Calculated properties

| Formula | Space group | Theory | Result |
|---|---|---|---|
| orthorhombic In3 Ir1 La1 Mg1 | Pmma | DFT-r2SCAN | La 5d electron count per atom (filled states) 2.2; occupied La 5d band center relative to the Fermi level -2.20 eV; La 4f electron count per atom (filled states) 0.2; occupied La 4f band center relative to the Fermi level -1.28 eV; Ir 5d electron count per atom (filled states) 8.2; occupied Ir 5d band center relative to the Fermi level -2.38 eV |
| C16H20Br4CdN6O8 | P-1 | r2SCAN+rVV10 | N 2p electron count per atom (filled states) 3.4; occupied N 2p band center relative to the valence band maximum -4.70 eV; H 1s electron count per atom (filled states) 0.6; occupied H 1s band center relative to the valence band maximum -5.89 eV; Br 4p electron count per atom (filled states) 5.0; occupied Br 4p band center relative to the valence band maximum -2.32 eV |